Within optB88-vdW//rev-vdW-DF2, the elementary step CCHCO* + * → CHC* + CO* on Ir(211) (remark: not checked against measurements) is found to have a reaction energy E<sub>rxn</sub>, non-interacting separate adsorbates of -1.30 eV. SiHCl<sub>2</sub>(a) → SiCl<sub>2</sub>(a) + H(a) on CoSi<sub>2</sub>(110)-Co/Si was studied in RPBE//rev-vdW-DF2 (remark: not checked against measurements), where its reaction energy E<sub>rxn</sub>, non-interacting separate adsorbates equals 0.06 eV. Within optB88-vdW//r2SCAN+rVV10, the reaction Ru(dmpd)2 → Ru(dmpd)* + dmpd* (Ru(dmpd)2 = bis(2,4-dimethylpentadienyl)ruthenium) on pristine W(110) (in-plane cell area 1.13 nm²) (remark: not checked against measurements) is found to have a final-state energy with products adsorbed, relative to reactants at infinite separation of -4.71 eV. Within RPBE//r2SCAN+rVV10, the reaction Ru(dmbd)(CO)3 → Ru(dmbd)(CO)2* + CO* (dissociative adsorption; dmbd = 2,3-dimethylbutadiene) on Pt(111), with a quarter layer of O in fcc hollows (2×2) (in-plane supercell area 1.07 nm²) (remark: not checked against measurements; its electronic state is in doubt) is found to have an E(product, best site found) − E(separated reactants) of -0.17 eV. The reaction NH2* + aniline → NHPh* + NH3 on AlN(0001) with every outermost Al atom capped, 75% by NH<sub>2</sub> and 25% by NH<sub>3</sub> (in-plane cell area 1.00 nm²) was studied in ωB97M-V//r2SCAN+rVV10 (remark: not checked against measurements; the polar slab has an unscreened field), where its final-state energy with products adsorbed, relative to reactants at infinite separation equals -0.01 eV. Within RPBE//rev-vdW-DF2, the surface reaction Al(CH<sub>3</sub>)<sub>2</sub>Cl(ads) + TiCl<sub>4</sub>(ads) → Al(CH<sub>3</sub>)<sub>2</sub>Cl<sub>2</sub>(ads) + TiCl<sub>3</sub>(ads) on Al-terminated Al<sub>3</sub>Ti(110) (remark: this method puts whole depositions too far uphill; an adsorbate has partly split) is found to have a reaction energy E<sub>rxn</sub>, non-interacting separate adsorbates of -0.14 eV. The reaction aniline → NHPh* + H* (by N-H scission, opening one of the surface's Si-Si bonds) on Si(100)-(2×1), with one Cl on each dimer atom (1.18 nm² cell) was studied in rev-vdW-DF2//r2SCAN+rVV10 (remark: not checked against measurements), where its E(adsorbed products) − E(separated reactants), with the surface annealed equals 0.19 eV. AlH(Me-amd)* decomposition to AlH* and Me-amd* over Al/Ir-terminated IrAl(110) (Me-amd: N,N'-dimethylacetamidinate) was studied in rev-vdW-DF2 (remark: this method puts whole depositions too far uphill; a bond is so stretched that an adsorbate may be little more than its pieces), where its reaction energy E<sub>rxn</sub>, non-interacting separate adsorbates equals 0.98 eV. c-[C(CHC)CHCHCHCHCH]* + O* → c-[C(CC)CHCHCHCHCH]* + OH* on Ru(10-15) was studied in r2SCAN+rVV10//rev-vdW-DF2 (remark: not checked against measurements), where its reaction energy E<sub>rxn</sub>, non-interacting separate adsorbates equals 0.36 eV. the step in which adsorbed Co(CH<sub>3</sub>)Cl and adsorbed H react to give adsorbed CoCl and adsorbed CH<sub>4</sub> on Co(0001) was studied in rev-vdW-DF2 (remark: this method puts whole depositions too far uphill), where its reaction energy E<sub>rxn</sub>, non-interacting separate adsorbates equals 0.22 eV. The reaction [C5H7O2]* + HfCl4 → Cl* + [C5H7O2]HfCl3* at a full inhibitor layer of acetylacetone (enol) (bound by Hacac + OH* → C5H7O2* + H2O; 3.6 per nm²) on OH-terminated amorphous Al<sub>2</sub>O<sub>3</sub> (7.2 OH nm⁻²) (in-plane cell area 1.11 nm²) was studied in ωB97M-V//r2SCAN+rVV10 (remark: not checked against measurements; a product has no bond to the surface, and might desorb; one patch of a glass that a learned potential made; the slab has a lower form), where its final-state energy with products adsorbed, relative to reactants at infinite separation equals -1.96 eV. The reaction O-H* + Hf(MeCp)2Me(OMe) → O-Hf(MeCp)2Me* + MeOH (Hf(MeCp)2Me(OMe) = methoxo(methyl)bis(methylcyclopentadienyl)hafnium) at a full inhibitor layer of acetylacetone (enol) (bound by Hacac + OH* → C5H7O2* + H2O; 3.3 per nm²), less one molecule per cell, on amorphous HfO2 with 6.7 OH per nm² (1.19 nm² cell) was studied in ωB97M-V//r2SCAN+rVV10 (remark: not checked against measurements; a surface atom is drawn up, over an unknown barrier; one patch of a glass that a learned potential made), where its reaction energy including product desorption, relative to the separated reactants equals 0.40 eV. the reaction C2H4* → 2 CH2* on Al-terminated θ-CuAl2(001) was studied in RPBE//rev-vdW-DF2 (remark: not checked against measurements), where its reaction energy E<sub>rxn</sub>, non-interacting separate adsorbates equals -0.61 eV. the reaction HF* → F* + H* on Si-terminated tetragonal MoSi2(112) precovered with 14.5 F per nm² (slab cell with a surface area of 1.24 nm²) was studied in RPBE//rev-vdW-DF2 (remark: not checked against measurements; the surface itself rearranges; an adsorbed state may be short-lived; the layer has a lower arrangement that the search missed; may include a further rebuilding of the surface), where its reaction energy E<sub>rxn</sub>, non-interacting separate adsorbates equals -0.68 eV. Within r2SCAN+rVV10//rev-vdW-DF2, the reaction Mo((CH3)3CN)2(N(CH3)2)2* → Mo((CH3)3CN)2(CH3NCH2)(N(CH3)2)* + H* on Mo(110) precovered with 24.0 B per nm² (slab cell with a surface area of 1.75 nm²) (remark: this method puts whole depositions too far uphill; the search may have missed a lower arrangement of the layer) is found to have a reaction energy E<sub>rxn</sub>, non-interacting separate adsorbates of -0.28 eV. the reaction Sc(Me-amd)(Cp)* → Sc(Me-amd)* + (Cp)* on Al/Sc-terminated Al3Sc(111) (Me-amd: N,N'-dimethylacetamidinate) was studied in RPBE//rev-vdW-DF2 (remark: this method puts whole depositions too far uphill), where its reaction energy E<sub>rxn</sub>, non-interacting separate adsorbates equals 0.67 eV. the elementary step CH<sub>3</sub>NC(CH<sub>3</sub>)NCH* + * → CH<sub>3</sub>NC(CH<sub>3</sub>)NC* + H* on Cu(111) was studied in rev-vdW-DF2 (remark: not checked against measurements), where its reaction energy E<sub>rxn</sub>, non-interacting separate adsorbates equals 0.13 eV. The etch step (*Ge)(*GeH)(*Si)SiH + H(g) → (*GeH)(*Si)SiH2 + *Ge• (H• breaking the Si-Ge back bond, from the Si side) on H-covered Si<sub>0.5</sub>Ge<sub>0.5</sub>(100) surface (2×1, 1 H on each dimer atom) (at a site with one Si that starts bonded to H at 1.49, Si at 2.36, Ge at 2.40 and Ge at 2.45 Å, whose 2.40 Å bond breaks, 1.22 nm² cell) was studied in RPBE//r2SCAN+rVV10 (remark: not checked against measurements; one random arrangement of the alloy), where its product energy minus the sum of the isolated reactant energies equals -1.01 eV. δ-Ni<sub>2</sub>Si(100) (axes b < a < c), Ni-terminated: cyclo[C(CHCH<sub>3</sub>)CHCHCHCH]* → cyclo[C(CHCH<sub>2</sub>)CHCHCHCH]* + H* was studied in r2SCAN+rVV10//rev-vdW-DF2 (remark: not checked against measurements), where its reaction energy E<sub>rxn</sub>, non-interacting separate adsorbates equals 0.15 eV. The reaction [C2H3O2]* + WF6 → F* + [C2H3O2]WF5 at a full inhibitor layer of acetic acid (bound by AcOH + NH2* → C2H3O2* + NH3; 4.3 per nm²), less one molecule per cell, on a-Si<sub>3</sub>N<sub>4</sub> slab terminated by NH<sub>2</sub> (4.3 nm⁻²) and NH (4.3 nm⁻²) (in-plane cell area 1.16 nm²) was studied in optB88-vdW//r2SCAN+rVV10 (remark: not checked against measurements; its edge-sharing tetrahedra may be unusually reactive; one patch of a glass that a learned potential made; the by-product is still bonded; the slab has a lower form), where its E(intermediate with bound byproduct) − E(separated reactants) equals -0.90 eV. the reaction SiBr2Cl* → SiBrCl* + Br* on Si-terminated ZrSi2(021) (axes c < a < b) was studied in optB88-vdW//rev-vdW-DF2 (remark: not checked against measurements), where its reaction energy E<sub>rxn</sub>, non-interacting separate adsorbates equals -0.72 eV. Within rev-vdW-DF2//r2SCAN+rVV10, the reaction butanal → butanal* (bound by its C and its O) on hydroxylated m-ZrO<sub>2</sub>(-111) with 4.5 bridging OH/nm² (in-plane cell area 1.33 nm²) (remark: not checked against measurements) is found to have a final-state energy with products adsorbed, relative to reactants at infinite separation of -1.00 eV. Within optB88-vdW//rev-vdW-DF2, the reaction Mo(OH)* + H* → Mo* + H2O* on Mo/N-terminated β-Mo2N(001) (remark: this method puts whole depositions too far uphill) is found to have a reaction energy E<sub>rxn</sub>, non-interacting separate adsorbates of 1.33 eV. Within r2SCAN+rVV10, the reaction O-[C2H6ClSi]* + MoO2Cl2 → O-MoOCl2(O[C2H6ClSi])* at a full inhibitor layer of dichlorodimethylsilane (bound by SiMe2Cl2 + H* → SiC2H6Cl* + HCl; 2.8 per nm²), less one molecule per cell, on OH-terminated amorphous SiO<sub>2</sub> (4.1 OH nm⁻²) (in-plane cell area 1.45 nm²) (remark: not checked against measurements; one patch of a glass that a learned potential made; the slab has a lower form) is found to have a final-state energy with products adsorbed, relative to reactants at infinite separation of -0.50 eV. Within RPBE//rev-vdW-DF2, the reaction Al(CH3CH(CH2)CH3)2Cl* → Al(CH3CH(CH2)CH3)Cl* + CH3CH(CH2)CH3* on Al/Co-terminated CoAl(110) (remark: this method puts whole depositions too far uphill) is found to have a reaction energy E<sub>rxn</sub>, non-interacting separate adsorbates of -0.54 eV. Within optB88-vdW//rev-vdW-DF2, the reaction Pt(MeCp)* → Pt(cyclo[C(CH2)CHCHCHCH])* + H* on Si-terminated PtSi(011) (axes b < a < c) (remark: this method puts whole depositions too far uphill) is found to have a reaction energy E<sub>rxn</sub>, non-interacting separate adsorbates of -0.83 eV. dissociation of adsorbed C<sub>2</sub>H<sub>2</sub> into CHC* and H* on Si-terminated NiSi<sub>2</sub>(111) was studied in optB88-vdW//rev-vdW-DF2 (remark: not checked against measurements), where its reaction energy E<sub>rxn</sub>, non-interacting separate adsorbates equals 0.81 eV. Within optB88-vdW//rev-vdW-DF2, the reaction Rh(Me-amd)(CO)* → Rh(CO)* + Me-amd* on Rh(111) (Me-amd: N,N'-dimethylacetamidinate) (remark: this method puts whole depositions too far uphill) is found to have a reaction energy E<sub>rxn</sub>, non-interacting separate adsorbates of 0.50 eV. The reaction MoOCl4 → MoOCl3* + Cl* at a full inhibitor layer of acetylacetone (enol) (bound by Hacac → C5H7O2* + ½ H2; 3.4 per nm²) on TiN (100), bare (in-plane cell area 1.78 nm²) was studied in optB88-vdW//r2SCAN+rVV10 (remark: not checked against measurements; a product has no bond to the surface, and might desorb; its electronic state is in doubt), where its final-state energy with products adsorbed, relative to reactants at infinite separation equals -1.99 eV. the reaction Ti(CH3)2Cp2* → Ti(cyclo[CCHCHCHCH])(CH3)2(Cp)* + H* on Si-terminated TiSi(210) (axes b < c < a) was studied in r2SCAN+rVV10//rev-vdW-DF2 (remark: this method puts whole depositions too far uphill), where its reaction energy E<sub>rxn</sub>, non-interacting separate adsorbates equals -0.49 eV. dissociation of adsorbed CH<sub>3</sub>CH<sub>2</sub>CH<sub>3</sub> into CH<sub>3</sub>CH<sub>2</sub>CH<sub>2</sub>* and H* on Si-terminated NbSi<sub>2</sub>(10-12) was studied in RPBE//rev-vdW-DF2 (remark: not checked against measurements), where its reaction energy E<sub>rxn</sub>, non-interacting separate adsorbates equals -0.06 eV. Within r2SCAN+rVV10, the reaction Si-O + HF → Si-F + H-O of one molecule with one Si-O bond in Si<sub>2</sub>N<sub>2</sub>O (amorphous) (one 1.68 Å bond chosen for a low-energy final state, first coordination shell 3 O + 1 N around the attacked Si and 2 Si around the leaving O, whose bond angle is 89°) (remark: this method missed its lab check on reaction energies; a learned potential made the glass; other bonds change too; the molecule splits at another bond first) is found to have a reaction energy ΔE referenced to the isolated molecule and the bare glass, negative if favorable of -1.38 eV.